Simulation summary

formula, case, theory, remark, QCC C_Q for Zn-67 [MHz]
InGaZnO₄ (amorphous), "Zn atom (bonded to 4 O at 1.95 to 2.10 Å), defect-free, quenched sample 2", HSE06 on r2SCAN geometries, such values missed their lab check; a learned potential made the glass, 20.5